Crystal, Symmetry, Theory, Remark, Net magnetic moment [μB per atom]
Sc₂Fe₂I, P6₃/mmc, r²SCAN, -, 0.00
Mg₄CdO₅, I4/m, HSE, -, 0.00
CaYO(BO₃), Pnma, r²SCAN, -, 0.00
ScVO4, C2/c, r2SCAN+rVV10, -, 0.00
Li2ZnSnS4, I-4, r2SCAN+rVV10, -, 0.00
Li₃CaYSiN₄, C2/m, r²SCAN, -, 0.00
RaHfN₂, P4/nmm, r2SCAN+rVV10, -, 0.00
Ti4AuAl11, I4/mmm, r²SCAN, -, 0.00
β-V₃S, -, r²SCAN, -, 0.00
RbY₂₁Ni₁₄Si₁₄Cl₁₄, P3̄, r2SCAN+rVV10, the magnetic order is undecided, 0.03
AcAsS, P4mm, r²SCAN, -, 0.00
VO₂Cl, P4/n, r2SCAN+rVV10, -, 0.00